DFT results

Task: estimate the PET-OMat-S (machine-learned potential) result for KBaHgSb (F-43m).
Answer: isotropic shear modulus μ (Hill approximation) 14.43 GPa, Young's modulus E in the Hill approximation 35.33 GPa, elastic stiffness c11 39.63 GPa, elastic stiffness c12 12.17 GPa, elastic stiffness c44 14.92 GPa and Hill-averaged Poisson ratio 0.224

Task: estimate the MACE-MPA-0 (machine-learned potential) result for La<sub>2</sub>FeGaC (P4/mmm).
Answer: isotropic shear modulus μ (Hill approximation) 31.10 GPa, Young's modulus E in the Hill approximation 81.84 GPa, elastic stiffness c11 125.5 GPa, elastic stiffness c12 42.10 GPa, elastic stiffness c13 36.01 GPa and elastic stiffness c33 197.8 GPa

Task: estimate the MACE-MPA-0 (machine-learned potential) result for CsRbAg6Te2S2 (Cm).
Answer: isotropic shear modulus μ (Hill approximation) 6.28 GPa, Young's modulus E in the Hill approximation 16.13 GPa, highest Γ-point phonon frequency of the simulation cell 316.8 cm^-1, mixing energy relative to CsRbAg<sub>6</sub>Te<sub>4</sub> and CsRbAg<sub>6</sub>S<sub>4</sub> in the C2/m structure 5.339 meV/atom, Hill-averaged Poisson ratio 0.284 and polycrystalline longitudinal sound velocity 2.127 km/s

Task: estimate the SevenNet-l3i5 (machine-learned potential) result for Ti<sub>4</sub>Pt<sub>5</sub>Zn (P4/mmm).
Answer: isotropic shear modulus μ (Hill approximation) 39.00 GPa, Young's modulus E in the Hill approximation 108.2 GPa, elastic stiffness c11 194.8 GPa, elastic stiffness c12 147.4 GPa, elastic stiffness c13 137.3 GPa and elastic stiffness c33 212.5 GPa

Q: What does r2SCAN give for Fr<sub>3</sub>CsH<sub>4</sub>O<sub>4</sub> (P1)?
A: The isotropic shear modulus μ (Hill approximation) is 10.29 GPa, the Young's modulus E in the Hill approximation is 26.41 GPa, the mixing energy relative to FrHO and CsHO in the Cmc21 structure is 1.006 meV/atom, the Hill-averaged Poisson ratio is 0.283, the polycrystalline longitudinal sound velocity is 2.356 km/s and the shear sound speed (polycrystalline) is 1.296 km/s.

Q: What does PBEsol give for MgCd2SSe2 (Immm)?
A: The isotropic shear modulus μ (Hill approximation) is 37.25 GPa, the Young's modulus E in the Hill approximation is 95.64 GPa, the Hill-averaged Poisson ratio is 0.284, the polycrystalline longitudinal sound velocity is 4.604 km/s, the shear sound speed (polycrystalline) is 2.530 km/s and the θ<sub>D</sub> from elastic constants is 304.9 K.

Q: What does MACE-MPA-0 (machine-learned potential) give for La<sub>2</sub>Mn<sub>2</sub>CGe<sub>2</sub> (C2/m)?
A: The isotropic shear modulus μ (Hill approximation) is 33.57 GPa, the Young's modulus E in the Hill approximation is 86.71 GPa, the Hill-averaged Poisson ratio is 0.292, the polycrystalline longitudinal sound velocity is 4.104 km/s, the shear sound speed (polycrystalline) is 2.226 km/s and the θ<sub>D</sub> from elastic constants is 276.7 K.

Task: estimate the optB88-vdW result for CsK2OCl (P4/mbm).
Answer: isotropic shear modulus μ (Hill approximation) 12.32 GPa, Young's modulus E in the Hill approximation 31.36 GPa, elastic stiffness c11 41.04 GPa, elastic stiffness c12 14.51 GPa, elastic stiffness c13 11.14 GPa and elastic stiffness c33 51.38 GPa

Q: What does MACE-MPA-0 (machine-learned potential) give for In<sub>3</sub>GaAl<sub>4</sub>SbAs<sub>7</sub> (Pm)?
A: The isotropic shear modulus μ (Hill approximation) is 24.84 GPa, the Young's modulus E in the Hill approximation is 65.26 GPa, the highest Γ-point phonon frequency of the simulation cell is 333.4 cm^-1, the mixing energy relative to In<sub>3</sub>GaAl<sub>4</sub>Sb<sub>8</sub> and In<sub>3</sub>GaAl<sub>4</sub>As<sub>8</sub> in the Pm structure is 20.94 meV/atom, the Hill-averaged Poisson ratio is 0.314 and the empirical-model Hv is 3.750 GPa.

Q: What does PET-MAD-S 1.6 (machine-learned potential) give for Sc<sub>2</sub>HfGa (P4/mmm)?
A: The isotropic shear modulus μ (Hill approximation) is 40.42 GPa, the Young's modulus E in the Hill approximation is 102.9 GPa, the elastic stiffness c11 is 119.9 GPa, the elastic stiffness c12 is 44.71 GPa, the elastic stiffness c13 is 64.03 GPa and the elastic stiffness c33 is 95.52 GPa.

Task: estimate the Stillinger-Weber (force field) result for HgZn<sub>2</sub>Se<sub>2</sub>Te (P3m1).
Answer: isotropic shear modulus μ (Hill approximation) 23.31 GPa, Young's modulus E in the Hill approximation 62.10 GPa, elastic stiffness c11 103.9 GPa, elastic stiffness c12 49.75 GPa, elastic stiffness c13 40.05 GPa and elastic stiffness c33 89.89 GPa

Q: What does PET-OMAD-S (machine-learned potential) give for HgSnS (P3m1)?
A: The isotropic shear modulus μ (Hill approximation) is 9.73 GPa, the Young's modulus E in the Hill approximation is 26.61 GPa, the elastic stiffness c11 is 50.18 GPa, the elastic stiffness c12 is 22.69 GPa, the elastic stiffness c13 is 28.07 GPa and the elastic stiffness c33 is 43.27 GPa.

Task: estimate the PET-OMat-S (machine-learned potential) result for TiMoCo6Al4 (I4/mmm).
Answer: isotropic shear modulus μ (Hill approximation) 93.51 GPa, Young's modulus E in the Hill approximation 239.8 GPa, highest Γ-point phonon frequency of the simulation cell 395.4 cm^-1, mixing energy relative to MoCo<sub>3</sub>Al<sub>2</sub> and TiCo<sub>3</sub>Al<sub>2</sub> in the P4/mmm structure 25.49 meV/atom, Hill-averaged Poisson ratio 0.282 and polycrystalline longitudinal sound velocity 6.667 km/s

Task: estimate the PBEsol result for In<sub>3</sub>Ga<sub>2</sub>As<sub>5</sub> (C2).
Answer: isotropic shear modulus μ (Hill approximation) 31.36 GPa, Young's modulus E in the Hill approximation 80.13 GPa, Hill-averaged Poisson ratio 0.278, empirical-model Hv 4.736 GPa, polycrystalline longitudinal sound velocity 4.297 km/s and shear sound speed (polycrystalline) 2.384 km/s

Task: estimate the PET-OMAD-S (machine-learned potential) result for ScTa<sub>3</sub>Nb<sub>5</sub> (Imm2).
Answer: isotropic shear modulus μ (Hill approximation) 17.72 GPa, Young's modulus E in the Hill approximation 50.87 GPa, highest Γ-point phonon frequency of the simulation cell 205.5 cm^-1, mixing energy relative to ScNb<sub>8</sub> and ScTa<sub>8</sub> in the I4/mmm structure 2.455 meV/atom, Hill-averaged Poisson ratio 0.435 and polycrystalline longitudinal sound velocity 3.788 km/s

Q: What does PET-OMat-S (machine-learned potential) give for Sr<sub>4</sub>Cu<sub>4</sub>Bi<sub>3</sub>Sb (Imm2)?
A: The isotropic shear modulus μ (Hill approximation) is 27.82 GPa, the Young's modulus E in the Hill approximation is 68.21 GPa, the highest Γ-point phonon frequency of the simulation cell is 161.9 cm^-1, the mixing energy relative to SrCuBi and SrCuSb in the P63/mmc structure is 2.878 meV/atom, the Hill-averaged Poisson ratio is 0.226 and the polycrystalline longitudinal sound velocity is 3.413 km/s.

Task: estimate the PBEsol result for Cu<sub>2</sub>ZnIn<sub>2</sub>Se<sub>2</sub>S<sub>3</sub> (Cm).
Answer: isotropic shear modulus μ (Hill approximation) 25.82 GPa, Young's modulus E in the Hill approximation 69.01 GPa, highest Γ-point phonon frequency of the simulation cell 315.9 cm^-1, mixing energy relative to Cu<sub>2</sub>ZnIn<sub>2</sub>Se<sub>5</sub> and Cu<sub>2</sub>ZnIn<sub>2</sub>S<sub>5</sub> in the Cm structure 6.686 meV/atom, Hill-averaged Poisson ratio 0.337 and polycrystalline longitudinal sound velocity 4.502 km/s

Task: estimate the vdW-DF-cx result for MgTe (Fm-3m).
Answer: isotropic shear modulus μ (Hill approximation) 33.71 GPa, Young's modulus E in the Hill approximation 82.13 GPa, elastic stiffness c11 99.65 GPa, elastic stiffness c12 23.05 GPa, elastic stiffness c44 30.82 GPa and Hill-averaged Poisson ratio 0.218

Task: estimate the LDA result for Zn<sub>3</sub>S<sub>2</sub>Te (P3m1).
Answer: isotropic shear modulus μ (Hill approximation) 32.07 GPa, Young's modulus E in the Hill approximation 83.73 GPa, elastic stiffness c11 122.1 GPa, elastic stiffness c12 48.28 GPa and elastic stiffness c13 42.74 GPa

Q: What does PET-MAD-S 1.6 (machine-learned potential) give for Pd4Au4Ag (I4/mmm)?
A: The isotropic shear modulus μ (Hill approximation) is 35.05 GPa, the Young's modulus E in the Hill approximation is 96.71 GPa, the elastic stiffness c11 is 197.5 GPa, the elastic stiffness c12 is 92.11 GPa, the elastic stiffness c13 is 116.2 GPa and the elastic stiffness c33 is 163.7 GPa.

Task: estimate the PET-MAD-S 1.6 (machine-learned potential) result for Au<sub>2</sub>Ga<sub>2</sub>Sn (P6<sub>3</sub>/mmc).
Answer: isotropic shear modulus μ (Hill approximation) 22.23 GPa, Young's modulus E in the Hill approximation 61.15 GPa, elastic stiffness c11 105.1 GPa, elastic stiffness c12 69.86 GPa, elastic stiffness c13 63.08 GPa and elastic stiffness c33 137.4 GPa

Task: estimate the PBEsol result for Ba3CaS4 (Cmmm).
Answer: isotropic shear modulus μ (Hill approximation) 27.85 GPa, Young's modulus E in the Hill approximation 70.25 GPa, Hill-averaged Poisson ratio 0.261, polycrystalline longitudinal sound velocity 4.598 km/s, shear sound speed (polycrystalline) 2.614 km/s and θ<sub>D</sub> from elastic constants 279.8 K

Q: What does SevenNet-l3i5 (machine-learned potential) give for Mn<sub>16</sub>SiGe (C2/m)?
A: The isotropic shear modulus μ (Hill approximation) is 65.18 GPa, the Young's modulus E in the Hill approximation is 175.0 GPa, the highest Γ-point phonon frequency of the simulation cell is 340.5 cm^-1, the mixing energy relative to Mn<sub>8</sub>Si and Mn<sub>8</sub>Ge in the I4/mmm structure is 0.932 meV/atom, the Hill-averaged Poisson ratio is 0.343 and the polycrystalline longitudinal sound velocity is 5.768 km/s.

Task: estimate the PET-OMAD-S (machine-learned potential) result for Ti<sub>4</sub>IrRh (P4/mmm).
Answer: isotropic shear modulus μ (Hill approximation) 74.56 GPa, Young's modulus E in the Hill approximation 194.4 GPa, elastic stiffness c11 233.8 GPa, elastic stiffness c12 149.9 GPa, elastic stiffness c13 121.1 GPa and elastic stiffness c33 236.7 GPa

Q: What does PET-OMAD-S (machine-learned potential) give for Ga<sub>4</sub>AlPSb<sub>4</sub> (Imm2)?
A: The isotropic shear modulus μ (Hill approximation) is 28.13 GPa, the Young's modulus E in the Hill approximation is 71.79 GPa, the Hill-averaged Poisson ratio is 0.276, the empirical-model Hv is 4.248 GPa, the polycrystalline longitudinal sound velocity is 4.213 km/s and the shear sound speed (polycrystalline) is 2.344 km/s.

Task: estimate the PET-OMat-S (machine-learned potential) result for Mn3Fe4 (I4/mmm).
Answer: isotropic shear modulus μ (Hill approximation) 77.74 GPa, Young's modulus E in the Hill approximation 203.6 GPa, elastic stiffness c11 240.5 GPa, elastic stiffness c12 151.4 GPa, elastic stiffness c13 148.6 GPa and elastic stiffness c33 223.9 GPa

Task: estimate the PET-MAD-S 1.6 (machine-learned potential) result for Ga<sub>4</sub>SeS<sub>3</sub>Te<sub>2</sub> (Cm).
Answer: isotropic shear modulus μ (Hill approximation) 20.96 GPa, Young's modulus E in the Hill approximation 50.73 GPa, highest Γ-point phonon frequency of the simulation cell 363.3 cm^-1, mixing energy relative to Ga<sub>2</sub>Se<sub>2</sub>Te and Ga<sub>2</sub>S<sub>2</sub>Te in the I41md structure 0.996 meV/atom, Hill-averaged Poisson ratio 0.210 and polycrystalline longitudinal sound velocity 3.596 km/s

Task: estimate the Stillinger-Weber (force field) result for Cd<sub>5</sub>Se<sub>2</sub>STe<sub>2</sub> (Imm2).
Answer: isotropic shear modulus μ (Hill approximation) 26.72 GPa, Young's modulus E in the Hill approximation 67.94 GPa, highest Γ-point phonon frequency of the simulation cell 343.1 cm^-1, mixing energy relative to Cd<sub>5</sub>S<sub>3</sub>Te<sub>2</sub> and Cd<sub>5</sub>Se<sub>3</sub>Te<sub>2</sub> in the Imm2 structure 1.860 meV/atom, Hill-averaged Poisson ratio 0.271 and polycrystalline longitudinal sound velocity 3.872 km/s

Task: estimate the SevenNet-l3i5 (machine-learned potential) result for LiMgLa<sub>2</sub>Au<sub>4</sub>Zn<sub>4</sub> (C2/m).
Answer: isotropic shear modulus μ (Hill approximation) 10.85 GPa, Young's modulus E in the Hill approximation 30.74 GPa, highest Γ-point phonon frequency of the simulation cell 258.6 cm^-1, mixing energy relative to MgLaAu<sub>2</sub>Zn<sub>2</sub> and LiLaAu<sub>2</sub>Zn<sub>2</sub> in the P-3m1 structure 0.961 meV/atom, Hill-averaged Poisson ratio 0.417 and polycrystalline longitudinal sound velocity 2.894 km/s

Task: estimate the MACE-MPA-0 (machine-learned potential) result for Ni<sub>3</sub>CuSn<sub>3</sub> (Cm).
Answer: isotropic shear modulus μ (Hill approximation) 33.54 GPa, Young's modulus E in the Hill approximation 90.04 GPa, Hill-averaged Poisson ratio 0.342, polycrystalline longitudinal sound velocity 4.082 km/s, shear sound speed (polycrystalline) 2.000 km/s and θ<sub>D</sub> from elastic constants 260.8 K

Q: What does PET-OMAD-S (machine-learned potential) give for Cd2HgSe2Te (Imm2)?
A: The isotropic shear modulus μ (Hill approximation) is 13.66 GPa, the Young's modulus E in the Hill approximation is 37.36 GPa, the Hill-averaged Poisson ratio is 0.367, the polycrystalline longitudinal sound velocity is 3.167 km/s, the shear sound speed (polycrystalline) is 1.450 km/s and the θ<sub>D</sub> from elastic constants is 156.1 K.

Task: estimate the PET-OMat-S (machine-learned potential) result for LaYCu2Si2 (P-3m1).
Answer: isotropic shear modulus μ (Hill approximation) 52.59 GPa, Young's modulus E in the Hill approximation 131.4 GPa, elastic stiffness c11 180.3 GPa, elastic stiffness c12 52.89 GPa, elastic stiffness c13 59.78 GPa and elastic stiffness c33 104.4 GPa